compound & space group & method & magnitude of E$_{node}$ − E$_F$ for the nearest Weyl or Dirac node (r2SCAN) [eV] & r2SCAN Weyl node separation Δk for the nodes nearest E$_F$ [Å⁻¹] \\
\hline
ZnGeAs$_2$ & P$\bar{4}$m2 & r2SCAN with spin-orbit coupling & 0.08 & 0.005 \\